DFT results

gaseous InMe3(NMe3)⁻, doublet, in loosely held pieces, anion of: trimethyl(trimethylamine)indium by ωB97X-D3(BJ) (remark: the ion is at best metastable) => shortest In-C distance 2.228 Å, In-N distance 4.866 Å
reaction cod* + O* → cyclo[CCH2CH2CHCHCH2CH2CH]* + OH* on Ir(211), cod: 1,5-cyclooctadiene by harmonic transition-state theory on r²SCAN+rVV10//rev-vdW-DF2 (remark: the same calculation in rev-vdW-DF2 missed its lab check on barriers) => log10 of the forward rate constant in s⁻¹ (200 °C, per site at unit coverages) -3.6, log10 of the forward rate constant in s⁻¹ (300 °C, per site at unit coverages) -0.7, log10 of the forward rate constant in s⁻¹ (400 °C, per site at unit coverages) 1.4, log10 of the backward rate constant in s⁻¹ (300 °C, per site at unit coverages) -3.5
Si, interstitial Au, in its lowest form at each charge by DD-r²SCAN => lowest principal value of the elastic dipole (positive if it expands the crystal) (charge +1, Fermi level at the valence band top) 9.2 eV, middle principal value of the elastic dipole (positive if it expands the crystal) (charge +1, Fermi level at the valence band top) 12.5 eV, highest principal value of the elastic dipole (positive if it expands the crystal) (charge +1, Fermi level at the valence band top) 12.5 eV
K2Mg5Sn3 in I4/mmm, tetragonal, r2SCAN structure by r²SCAN + SOC => mean Fermi velocity 2.61 ×10⁵ m/s
interstitial hydrogen near the interface of a pseudomorphic Si0.5Ge0.5 layer on Si(001), 1.4 Å into the Si0.5Ge0.5 from interface 1, bonded to 1 Ge + 1 Si at charge +1, bonded to 1 Si at charge -1 by TASK (remark: one site in one model; a metastable level in HSE06; its depth differs with its charge; the same calculation in HSE06 missed its lab check) => transition level above valence band of Si0.5Ge0.5 (+1/0) 0.32 eV
acetylacetone (enol) adsorbed on bare β-Si3N4(0001), coverage 0.67 per nm², intact by r²SCAN+rVV10 (remark: not checked against measurements; the surface is metastable, as it has a lower form; at best metastable, as a reacted form is lower in r2SCAN+rVV10) => adsorption energy (negative if bound) -3.88 eV
BaTiO3 in P4mm, tetragonal, tetragonal perovskite structure, in tension along [110], other stresses relaxed by r²SCAN (remark: in r2SCAN the structure is unstable, or nearly so, even before it's strained) => true tensile stress (at 45% tensile strain) 51.5 GPa, true tensile stress (at 47.5% tensile strain) 51.2 GPa, true tensile stress (at 50% tensile strain) 50.9 GPa, true tensile stress (at 52.5% tensile strain) 50.2 GPa
isolated system of one neutral lithium atom and one neutral silver atom, lowest electronic state found, relative to the separate atoms by scalar-relativistic ωB97M-V (remark: not checked against measurements) => interaction energy (1.4 Å apart) 3.977 eV, interaction energy (1.5 Å apart) 2.158 eV, interaction energy (1.6 Å apart) 0.891 eV, interaction energy (1.8 Å apart) -0.639 eV, interaction energy (2 Å apart) -1.396 eV
reaction NH3* → NH2* + H* on Ru(0001) precovered with 2.0 tmm per nm², 1.02 nm² cell, tmm: trimethylenemethane by r²SCAN+rVV10//rev-vdW-DF2 (remark: the same calculation in rev-vdW-DF2 missed its lab check on clean surfaces' barriers) => activation barrier from the adsorbed reactant 1.07 eV, reverse activation barrier from the separately adsorbed products 1.57 eV, energy of the transition state less that on the clean surface, both relative to the gas 0.21 eV
cubic SiC (3C, F-43m) with 3.12% of the silicon atoms replaced by bismuth (1.5×10²¹ cm⁻³), periodic array of neutral dopants, at the undoped r2SCAN lattice, no spin-orbit coupling by r²SCAN (remark: not checked against measurements) => Fermi level above the conduction band edge (undoped host with as many electrons in jellium) 0.644 eV
amorphous-phase Ga2O3, H atom (neighbours Ga at 1.58 Å (which has 3 O); nearest O at 2.79 and 2.94 Å) at an O vacancy holding one H (charge 0; as H on metal; the missing O was bonded to 3 Ga; nearest metals Ga at 1.9 Å, Ga at 2.0 Å, Ga at 2.4 Å, Ga at 3.4 Å and Ga at 3.6 Å) by HSE06 on r²SCAN geometries (remark: not checked against measurements; a learned potential made the glass; it may ionize in a larger cell; this form is never the stable one in HSE06) => isotropic ¹H hyperfine coupling -39.8 MHz, principal ¹H hyperfine value (smallest in size) -11.9 MHz, principal ¹H hyperfine value (middle in size) -53.3 MHz, principal ¹H hyperfine value (largest in size) -54.0 MHz
sublimation 1/2 Al2(dmap)2(Me)4(s) → AlC7H18NO(g), molecular crystal, space group P21/c, 4 formula units per primitive cell, hypothetical packing copied from the In analogue, an ordered model of a disordered crystal by r²SCAN-D4//rev-vdW-DF2 (remark: the same calculation in rev-vdW-DF2 missed its lab check on differences between like compounds) => static sublimation energy (no vibrations) 120.0 kJ/mol, sublimation enthalpy at 298 K (estimated as the static energy minus 2RT) 115.0 kJ/mol
hydroxylated monoclinic ZrO2(-111), with 4.5 bridging OH per nm², C atom (in C3H7Cl2Si; bonded to 2 H, C and Si) of reacted Si(nPr)Cl3 (split into C3H7Cl2Si (on O and Zr) and Cl (on Zr)), coverage 0.75 per nm² by r²SCAN ΔSCF on r²SCAN+rVV10 geometries (remark: not checked against measurements; other products may be lower) => core-level C 1s binding-energy shift (relative to C bonded to 2 H, C and Si in gaseous Si(nPr)Cl3) -2.08 eV, initial-state part of the C 1s shift (relative to C bonded to 2 H, C and Si in gaseous Si(nPr)Cl3) -1.01 eV, final-state (screening) part of the C 1s shift (relative to C bonded to 2 H, C and Si in gaseous Si(nPr)Cl3) -1.07 eV
ferroelectric LiTaO3 in R3c, rhombohedral, interstitial Ru by DD-RSH-CAM (remark: a lower state may be missing; this method missed its lab check on levels) => zero phonon line (hole capture at charge +2) 3.62 eV, relaxation energy (hole capture at charge +2) 1.21 eV, mean phonon energy (hole capture at charge +2) 71 meV, lower bound on the Huang Rhys factor (hole capture at charge +2) 17.0, classical barrier to nonradiative capture (hole capture at charge +2) 1.20 eV, emission peak if radiative (hole capture at charge +2) 2.41 eV
bare Rh(111) slab, surface Rh atom (bonded to 9 Rh, and to O of the adsorbate; 0.1 Å above the adsorbate-free surface's top heavy atom) beside intact adsorbed SOCl2, coverage 1.01 per nm² by r²SCAN on r²SCAN+rVV10 geometries (remark: at best metastable, as a reacted form is lower) => Bader charge of Rh (ground state) 0.13 e, Bader charge of Rh (with the core hole, counting its charge) 0.00 e
amorphous In-Ga-Zn oxide (In:Ga:Zn = 1:2:1), Ga atom (bonded to 4 O at 1.82 to 1.86 Å), defect-free, quenched sample 2 by LAK on r²SCAN geometries (remark: such values missed their lab check; a learned potential made the glass) => quadrupole coupling C_Q of ⁷¹Ga -15.0 MHz